Simulation summary

| Compound | Symmetry | Case | Theory | Remark | Substitution energy E$_{sub}$ [eV] |
|---|---|---|---|---|---|
| Pt4Zn3Ga | C2/m | Al substituting for Ga, 1 in 4 | GAM | doubtful: it includes the strain energy of another functional's geometry | -0.15 |
| Ca$_{3}$SiO | Imma, orthorhombic | Hf-for-Ca substitution (10-fold site), 1 in 18 | GAM | doubtful: it includes the strain energy of another functional's geometry | 1.65 |
| Ga$_{2}$AgSe$_{4}$ | P$\bar{4}$2m, tetragonal | In-for-Ag substitution, 1 in 4 | DFT (r2SCAN) | - | -2.00 |
| Cu$_{5}$LaBa$_{2}$S$_{6}$ | C2/m, monoclinic | Sb-for-S substitution (3-fold site), 1 in 12 | DFT (PBEsol) | doubtful: it relaxed to a cell whose proportions differ from the given one's by over 8% | 2.14 |
| AlAg$_{3}$La | I4mm, tetragonal | Ge-for-Al substitution, 1 in 5 | MACE-MPA-0 (machine-learned potential) | - | -0.22 |
| Ba6PtSb2 | P31m | P substituting for Sb, 1 in 6 | MACE-MPA-0 (machine-learned potential) | - | 0.43 |
| eta-Cu$_{2}$Ti$_{4}$O | - | In-for-Cu substitution, 1 in 8 | DFT (PBEsol) | - | 0.74 |
| InNbO4 | C2/m | Lu substituting for In, 1 in 6 | hybrid DFT (HSE06) | doubtful: it includes the strain energy of another functional's geometry | -5.29 |
| Mo$_{4}$Ta$_{5}$ | P$\bar{3}$m1, trigonal | vanadium-for-Ta substitution (site 3 of 3), 1 in 20 | PET-OMat-S (machine-learned potential) | - | 0.22 |
| sulphotsumoite (Bi$_{3}$Te$_{2}$S) | - | Mg-for-Bi substitution (next to 6 Te), 1 in 18 | PET-OMat-S (machine-learned potential) | doubtful: it includes the strain energy of another functional's geometry | -1.16 |
| VSc$_{2}$O$_{5}$ | I$\bar{4}$, tetragonal | Sb-for-vanadium substitution (4-fold site), 1 in 5 | hybrid DFT (HSE06) | doubtful: it includes the strain energy of another functional's geometry | 4.57 |
| 2H-NbS$_{2}$ | P6$_{3}$/mmc, hexagonal | Ca-for-Nb substitution, 1 in 8 | r²SCAN-L | doubtful: it includes the strain energy of another functional's geometry | 1.45 |
| NiCuSrP$_{2}$ | I$\bar{4}$m2, tetragonal | Zn-for-Ni substitution, 1 in 5 | hybrid DFT (HSE06) | - | 0.65 |
| Hf2TaS5Te | P3m1 | P substituting for S (site 4 of 5), 1 in 20 | HSE06+D3(BJ) | - | 2.76 |
| Ca$_{3}$Sr$_{7}$ | P$\bar{1}$, triclinic | Y-for-Sr substitution (site 2 of 4), 1 in 21 | DFT (r2SCAN) | - | 0.75 |
| TiHf$_{2}$Se$_{4}$Te$_{2}$ | C2/m, monoclinic | Sb-for-Hf substitution, 1 in 6 | SevenNet-l3i5 (machine-learned potential) | doubtful: it includes the strain energy of another functional's geometry | 3.02 |